amorphous InGaZnO4, In atom (neighbours O at 2.08, 2.12, 2.15 and 2.16 Å; nearest metal Zn at 3.12 Å; 2.91 Å from the defect) with the most spin in its sphere at an O vacancy holding one H (charge 0; as H on metal; the missing O was bonded to 3 In; nearest metals In at 2.0 Å, In at 2.2 Å, In at 2.3 Å, Zn at 3.1 Å and In at 3.1 Å) | DFT (r2SCAN) (remark: not checked against measurements; a learned potential made the glass; the structure isn't a minimum in HSE06; it may ionize in a larger cell; this method's Ga and In couplings were 30 to 70% too small in two measured radicals; the isotropic part lacks core polarization; this form is never the stable one in HSE06) | isotropic hyperfine constant A<sub>iso</sub> of ¹¹⁵In 2443 MHz | ¹¹⁵In hyperfine coupling tensor principal component (smallest in magnitude) 2376 MHz | second-strongest principal hyperfine coupling to the indium-115 nucleus 2379 MHz | largest-magnitude principal value of the ¹¹⁵In hyperfine tensor 2576 MHz
In-Ga-O in the amorphous phase (In:Ga at. ratio 1:1), In atom (neighbours O at 2.05, 2.15 and 2.30 Å; nearest metal Ga at 3.18 Å; 3.12 Å from the defect) with the most spin in its sphere at an O vacancy holding one H (charge 0; as H on metal; the missing O was bonded to 3 In and 1 Ga; nearest metals Ga at 2.1 Å, In at 2.5 Å, In at 2.7 Å, In at 3.2 Å and In at 3.2 Å) | DFT (r2SCAN) (remark: not checked against measurements; a learned potential made the glass; this method's Ga and In couplings were 30 to 70% too small in two measured radicals; the isotropic part lacks core polarization; this form is never the stable one in HSE06) | isotropic hyperfine constant A<sub>iso</sub> of ¹¹⁵In 6990 MHz | ¹¹⁵In hyperfine coupling tensor principal component (smallest in magnitude) 6888 MHz | second-strongest principal hyperfine coupling to the indium-115 nucleus 6889 MHz | largest-magnitude principal value of the ¹¹⁵In hyperfine tensor 7192 MHz
amorphous InGaZnO_x (In/Ga/Zn molar ratio 3/1/1), In atom (neighbours O at 2.11, 2.14, 2.15, 2.17 and 2.21 Å; nearest metal In at 3.14 Å; 5.03 Å from the defect) at an O vacancy holding one H (charge 0; as H on metal; the missing O was bonded to 1 In and 3 Zn; nearest metals Zn at 2.0 Å, Zn at 2.0 Å, In at 2.2 Å, Zn at 2.8 Å and In at 3.0 Å) | HSE06 on r2SCAN geometries (remark: not checked against measurements; a learned potential made the glass; it may ionize in a larger cell; this method's Ga and In couplings were 30 to 70% too small in two measured radicals; the isotropic part lacks core polarization; this form is never the stable one in HSE06) | isotropic hyperfine constant A<sub>iso</sub> of ¹¹⁵In 116 MHz | ¹¹⁵In hyperfine coupling tensor principal component (smallest in magnitude) 112 MHz | second-strongest principal hyperfine coupling to the indium-115 nucleus 112 MHz | largest-magnitude principal value of the ¹¹⁵In hyperfine tensor 122 MHz
amorphous InGaZnO_x (In/Ga/Zn molar ratio 4/2/3), In atom (neighbours O at 2.09, 2.10, 2.11, 2.13 and 2.21 Å; nearest metal Zn at 2.97 Å; 5.12 Å from the defect) at an O vacancy holding one H (charge 0; as H on metal; the missing O was bonded to 1 In, 1 Ga and 2 Zn; nearest metals Zn at 1.8 Å, Ga at 1.9 Å, Zn at 2.1 Å, In at 2.6 Å and Zn at 3.3 Å) | HSE06 on r2SCAN geometries (remark: not checked against measurements; a learned potential made the glass; it may ionize in a larger cell; this method's Ga and In couplings were 30 to 70% too small in two measured radicals; the isotropic part lacks core polarization; this form is never the stable one in HSE06) | isotropic hyperfine constant A<sub>iso</sub> of ¹¹⁵In 204 MHz | ¹¹⁵In hyperfine coupling tensor principal component (smallest in magnitude) 202 MHz | second-strongest principal hyperfine coupling to the indium-115 nucleus 202 MHz | largest-magnitude principal value of the ¹¹⁵In hyperfine tensor 209 MHz
amorphous In-Ga-Zn oxide (In:Ga:Zn = 4:1:1), In atom (neighbours O at 2.04, 2.09, 2.12, 2.16 and 2.37 Å; nearest metal In at 2.98 Å; 2.83 Å from the defect) at an O vacancy holding one H (charge 0; as H on metal; the missing O was bonded to 3 In; nearest metals In at 1.9 Å, In at 2.3 Å, In at 2.8 Å, In at 3.1 Å and Ga at 3.1 Å) | DFT (r2SCAN) (remark: not checked against measurements; a learned potential made the glass; the structure isn't a minimum in HSE06; this method's Ga and In couplings were 30 to 70% too small in two measured radicals; the isotropic part lacks core polarization; this form is never the stable one in HSE06) | isotropic hyperfine constant A<sub>iso</sub> of ¹¹⁵In 132 MHz | ¹¹⁵In hyperfine coupling tensor principal component (smallest in magnitude) 127 MHz | second-strongest principal hyperfine coupling to the indium-115 nucleus 128 MHz | largest-magnitude principal value of the ¹¹⁵In hyperfine tensor 140 MHz
In-Zn-O in the amorphous phase (In:Zn at. ratio 2:1), In atom (neighbours O at 2.07, 2.18, 2.18, 2.20 and 2.32 Å; H at 2.00 Å; nearest metal In at 3.06 Å; 2.0 Å from the defect) at an O vacancy holding one H (charge 0; as H on metal; the missing O was bonded to 3 In; nearest metals In at 1.8 Å, In at 2.3 Å, In at 2.3 Å, Zn at 3.1 Å and In at 3.5 Å) | DFT (r2SCAN) (remark: not checked against measurements; a learned potential made the glass; it may ionize in a larger cell; this method's Ga and In couplings were 30 to 70% too small in two measured radicals; the isotropic part lacks core polarization; this form is never the stable one in HSE06) | isotropic hyperfine constant A<sub>iso</sub> of ¹¹⁵In 310 MHz | ¹¹⁵In hyperfine coupling tensor principal component (smallest in magnitude) 288 MHz | second-strongest principal hyperfine coupling to the indium-115 nucleus 292 MHz | largest-magnitude principal value of the ¹¹⁵In hyperfine tensor 351 MHz